DFT results

The etch step CH3Cl(g) → CH3 (on 1 S) + Cl (on 1 Zn) (CH3Cl breaking its C-Cl bond) on bare zinc-blende ZnS(110) (1.22 nm² cell) was studied in r2SCAN+rVV10, where its Bader charge of the reacting Zn atom at the transition state equals 1.00 e, its Bader charge of the reacting S atom at the transition state equals -0.82 e, its Bader charge of the reacting C atom at the transition state equals 0.04 e and its Bader charge of the reacting Cl atom at the transition state equals -0.51 e.